| Compound | Space group | Method | Remark | Energy relative to the composition-weighted average of InTe and InSe in their I4/mcm forms [meV/atom] |
|---|---|---|---|---|
| ordered InTe0.5Se0.5 | Ima2, #46 | LDA | doubtful: it includes the strain energy of another functional's geometry | 10.34 |